low-density a-InGaZnO4 model with ρ = 4.75 g·cm⁻³, Ga atom (with a share of the trapped electrons; neighbours O at 1.86, 1.87 and 2.00 Å; nearest metal In at 2.77 Å; 1.63 Å from the defect) at an O vacancy (charge 0; the missing O was bonded to 1 In and 1 Ga; nearest metals In at 1.6 Å, Ga at 1.6 Å, In at 3.2 Å, Zn at 3.6 Å and Ga at 3.8 Å)
functional: LAK on r²SCAN geometries
remark: such values missed their lab check; a learned potential made the glass; the sign means little, as η is near 1
⁷¹Ga quadrupole coupling C_Q (eQV_zz/h): -18.3 MHz
asymmetry ηQ of the quadrupole coupling tensor: 1

a-SiO2 (4.1 OH/nm²), tetrakis(dimethylamido)zirconium adsorbed on a full inhibitor layer of (dimethylamino)trimethylsilane (bound by SiMe3(NMe2) + H* → SiC3H9* + C2H7N; 2.8 per nm²), surface cell area 1.45 nm², p = 10 Pa
functional: transition-state theory on r²SCAN+rVV10
remark: not checked against measurements; one patch of a glass that a learned potential made; the slab has a lower form; with estimated vibrations
base-10 logarithm of the equilibrium fractional coverage of the intact adsorbate at 250 °C, without reactions: -8.8